First-principles data

GaInZn4O7 (P63/mmc, No. 194), one gallium and one zinc atom with their lattice sites swapped, charge: 0 / DFT-r2SCAN / formation energy of a close antisite pair: -0.22 eV
gallium nitride, Ge_Ga–V_N center / DFT-HSE06 / binding energy (energy released on pairing) for Ge_Ga^+ + V_N^+ -> (Ge_Ga-V_N)^2+: -0.54 eV / binding energy (energy released on pairing) for Ge_Ga^+ + V_N^0 -> (Ge_Ga-V_N)^+: 0.36 eV / binding energy (energy released on pairing) for Ge_Ga^+ + V_N^- -> (Ge_Ga-V_N)^0: 1.08 eV
AgLaSrSe2S (Cmcm, No. 63), V_Sr center, in the growth that favours it most / r2SCAN+rVV10 with HSE06 band edges / E_form at the VBM (q = +2): 2.39 eV / E_form at the VBM (q = -1): 2.73 eV / E_form at the VBM (q = -2): 3.37 eV
CuGa0.25B0.75S2 (I-42d), random alloy / DFT-r2SCAN / mixing enthalpy ΔH_mix: 28.2 meV/atom / ΔH_mix/[x(1 − x)]: 0.602 eV per shared site / calculated density: 4.20 g/cm^3 / deviation from Vegard's law, (V − V_Vegard)/V_Vegard: 0.1 %
CuSbS3 (R-3, No. 148), Si_Sb center / DFT-HSE06 / (−/+) level relative to the valence band maximum: 0.19 eV / (−/+) level's depth below the conduction band minimum: 0.68 eV
TiPdO4 (I41md, No. 109), V_Ti center / r2SCAN with HSE06 band edges / ZPL (h⁺ capture at q = 0): 1.08 eV / lattice relaxation energy for hole capture by the 0 charge state: 0.18 eV / emission peak energy for radiative hole capture in charge state 0: 0.90 eV / emission linewidth at 300 K for hole capture by the 0 charge state: 0.23 eV
tau-manganese aluminum(001), Al termination above Mn / DFT-r2SCAN / work function: 4.34 eV
langasite-type TaFe3Sr3Si2O14 / r2SCAN+U / atomic volume: 13.4 Å³/atom
tungsten, indium–vacancy pair moving on the tungsten sublattice / DFT-r2SCAN / E_m (3D): 2.23 eV / highest transition-state energy among solute hops: 0.52 eV / diffusion activation energy: 5.12 eV / formation energy of a vacancy: 3.67 eV / solute–vacancy pair binding energy (negative = repulsive): 0.78 eV
AgCuCdSnSe4 (I-4), Cd on Ag's site / DFT-HSE06 / (0/+) level relative to the valence band maximum: 0.61 eV / (0/+) level's depth below the conduction band minimum: 0.00 eV
LiSi2N3 (Cmc21, No. 36), Fe_Li center / DD-RSH-CAM / (+/2+) level relative to the valence band maximum: 1.51 eV / (+/2+) level's depth below the conduction band minimum: 6.14 eV / (0/+) level relative to the valence band maximum: 5.41 eV / (0/+) level's depth below the conduction band minimum: 2.25 eV / (−/0) level relative to the valence band maximum: 6.52 eV / (−/0) level's depth below the conduction band minimum: 1.14 eV
IGZO (P2/m, No. 10), Zn_Ga–V_Ga center, an ordered alloy / DFT-HSE06 (remark: the host may rearrange around Zn_Ga–v_Ga(0); the host may rearrange around Zn_Ga–v_Ga(-1)) / (−/0) level relative to the valence band maximum: 1.58 eV / (−/0) level's depth below the conduction band minimum: 1.40 eV
thorium nitride iodide (P4/nmm, No. 129), V_N center, in the growth that favours it most / r2SCAN+rVV10 with HSE06 band edges (remark: further charges may be stable) / E_form at the VBM (q = +3): -5.67 eV / E_form at the VBM (q = +2): -4.60 eV / E_form at the VBM (q = +1): -2.59 eV
Ni2SiO4 (Fd-3m), (110) surface, ending in half a plane of NiO2 over NiSiO2, from the bulk band edges / DFT-HSE06 / CBM depth below vacuum: 3.25 eV
Al3CoMn2(100) (P4/mmm, No. 123), a half layer of Al termination above Mn2Co / DFT-r2SCAN / mean in-plane tensile surface stress: 1.3 N/m
PdSeO3 (P21/m), interstitial Pd, in equilibrium with the phases into which the crystal would decompose / r2SCAN+rVV10 with HSE06 band edges / E_form at the VBM (q = +2): 0.58 eV / E_form at the VBM (q = +1): 0.62 eV / E_form at the VBM (q = 0): 1.77 eV / E_form at the VBM (q = -1): 4.23 eV